Q: What does PBEsol give for ordered TaGe0.5Si1.5(010) surface in Amm2 (9.3 Å thick film)?
A: The density of states N(E) averaged over approximately EF ± 0.2 eV is 0.634 states/eV per atom.